ωB97M(2) with measured sublimation enthalpies predicts that the reaction Ir(acac)(CO)2(g) + 27/4 O2(g) → Ir(s) + 7 CO2(g) + 7/2 H2O(g) (acac: acetylacetonate) (remark: the same calculation in ωB97M-V missed its lab check) has a ΔH_298K for the reaction of -29.27 eV. ωB97M(2) with measured sublimation enthalpies gives the reaction Co(Me-amd)2(g) → Co(s) + C2H4(g) + C2H2(g) + 4 HCN(g) + 4 H2(g) (Me-amd: N,N'-dimethylacetamidinate) (remark: the same calculation in ωB97M-V missed its lab check) a ΔH_298K for the reaction of 7.23 eV.